First-principles data

crystal & symmetry & system & method & remark & top zone-centre optical mode [cm⁻¹] \\
\hline
rhombohedral NbMoCN & No. 160 & pressure: 2.5 GPa & DFT-HSE06 & without LO-TO splitting & 736 \\
trigonal LaSc2NSe2 & No. 164 & - & MACE-MPA-0 (machine-learned potential) & without LO-TO splitting & 332 \\